Simulation summary

amorphous In-Zn mixed oxide with a molar In-to-Zn ratio of 1:3, In atom (neighbours O at 2.09, 2.10, 2.16, 2.17 and 2.18 Å; H at 2.03 Å; nearest metal Zn at 2.99 Å; 2.03 Å from the defect) at an O vacancy holding two H (charge +1; as two H on metals; the missing O was bonded to 2 In and 2 Zn; nearest metals Zn at 1.8 Å, Zn at 2.4 Å, In at 2.5 Å, In at 2.6 Å and Zn at 2.7 Å)
functional: LAK on r²SCAN geometries
remark: a learned potential made the glass; the structure isn't a minimum in HSE06; this form is never the stable one in HSE06
site-projected s spin magnetisation (PAW sphere): -0.003 electrons
p-projected spin density integrated over the atomic PAW sphere: 0.008 electrons
local d spin magnetization in the PAW sphere: 0.016 electrons

the gas-phase ion-pair formation e⁻ + Ru(CO)3(PH3) → Ru(CO)3⁻ + PH3⁺ + e⁻
functional: ωB97M-V//ωB97X-D3(BJ)
remark: not checked against measurements
thermochemical reaction threshold ΔE(0 K): 9.75 eV

beta-SiC, C-site Cl, energetically preferred configuration in each charge state
functional: DFT-HSE06
remark: not checked against measurements
(2+/3+) thermodynamic transition level above the valence band edge: 1.49 eV
pressure dependence of the (+3/+2) level above EV, d(ET − EV)/dP: 1 meV/GPa
linear pressure coefficient of E_CBM − ε(+3/+2): -3 meV/GPa

α-NbO2 (I4_1/a), O-site As, site 16f (3 × Nb, mean bond length 2.08 Å)
functional: DD-RSH-CAM
remark: this charge state isn't settled
dNN(As–Nb) at q = +1: 2.44 angstrom
As displacement from the ideal lattice site, charge state +1: 0.61 angstrom
dNN(As–Nb) at q = -1: 2.49 angstrom
As displacement from the ideal lattice site, charge state -1: 0.64 angstrom